DFT results

At the HSE06 hybrid DFT level, a KNaCu₂Te₂(112̄0) slab [P3̄m1, No. 164] (11.0 Å thick) shows a conduction band minimum below the vacuum level of 2.56 eV.
According to HSE06 hybrid DFT, a Ba₂NbN₃(001) slab [C2/c, No. 15] (19.7 Å thick) has a conduction band minimum below the vacuum level of 1.34 eV.
According to r2SCAN meta-GGA, the (11-20) surface of Li3CuCl4 [R3m] (3.8 Å film) has a conduction band minimum below the vacuum level of 2.15 eV.
At the r²SCAN+D3(BJ) level, an atomically thin sheet of Sb₆S₄Te₅ [C2/m, No. 12] (2 layers thick) shows a conduction band minimum below the vacuum level of 4.66 eV.